DFT results

[HSE06] Ca₅VO₆ in C2/m, N at the O position (site 1 of 2), 1 in 24 (remark: not the ground state): lattice constant a = 5.771 Å, lattice constant b = 10.00 Å, lattice constant c = 5.761 Å, mean distance from the doped site to its 6 nearest neighbours = 2.337 Å, change in volume per atom = 0.086 %
[r²SCAN] IrRh₂NiAl₄ in R3̄m: lattice constant a = 4.189 Å, lattice constant c = 20.52 Å
[r²SCAN] Ag₂ZnSiO₄ in Pc, Cr at the Si position, 1 in 4: lattice constant a = 5.493 Å, lattice constant b = 5.478 Å, lattice constant c = 8.817 Å, mean distance from the doped site to its 4 nearest neighbours = 1.774 Å, change in volume per atom = 1.303 %
[r²SCAN] Sr₃CoPtO₆ in R3̄c, Fe at the Co position, 1 in 4: lattice constant a = 9.588 Å, lattice constant c = 11.25 Å, change in volume per atom = 0.219 %
[PBEsol] ordered Sc₀.₂Al₀.₈N in I4̄m2, Er at the Sc position, 1 in 5: lattice constant a = 3.163 Å, lattice constant c = 22.51 Å, mean distance from the doped site to its 4 nearest neighbours = 2.154 Å, change in volume per atom = 0.773 %
[r²SCAN] Al8P3As4Sb in Pm: lattice constant a = 6.565 Å, lattice constant b = 3.995 Å, lattice constant c = 13.85 Å
[r²SCAN] LuCuO3 in Pnma, F substituting for O (next to 2 Cu), 1 in 24: lattice constant a = 6.037 Å, lattice constant b = 6.975 Å, lattice constant c = 5.139 Å, mean distance from the doped site to its 2 nearest neighbours = 1.997 Å, change in volume per atom = 0.076 %
[r²SCAN] ZrPtCuAl in F-43m: lattice constant a = 6.335 Å